Simulation summary

triclinic TiCO₃ (P1) by r2SCAN+U+rVV10 -> total magnetic moment per atom 0.0 μB per atom
hexagonal Nb₈Si (P-62m) by r²SCAN -> total magnetic moment per atom 0.0 μB per atom
tetragonal CaNb₄Pd₂ (P4₂/mnm) by r²SCAN -> total magnetic moment per atom 0.0 μB per atom
Na2HfS3 (C2/m) by r2SCANh -> total magnetic moment per atom 0.0 μB per atom
monoclinic CoSnF₄ (C2/c) by r2SCAN+U+rVV10 -> total magnetic moment per atom 0.0 μB per atom
orthorhombic CrVF₇ (C222₁) by r2SCAN+U+rVV10 -> total magnetic moment per atom 0.0 μB per atom
monoclinic Ba₃IrO₅ (C2/c) by r2SCAN+rVV10 (remark: the magnetic order is undecided) -> total magnetic moment per atom 0.0 μB per atom
Li3Sc4Cu4BeGa3 (R3m) by r²SCAN -> total magnetic moment per atom 0.0 μB per atom
monoclinic Lu₃O₄ (C2/c) by r²SCAN -> total magnetic moment per atom 0.0 μB per atom
orthorhombic Mg₃RuO₅ (Pmma) by r²SCAN (remark: the magnetic order is undecided) -> total magnetic moment per atom 0.0 μB per atom
cubic FeCo₁₀B₃ (Fm-3m) by r²SCAN -> total magnetic moment per atom 1.2 μB per atom
V6InSn (Pm-3) by r²SCAN -> total magnetic moment per atom 0.0 μB per atom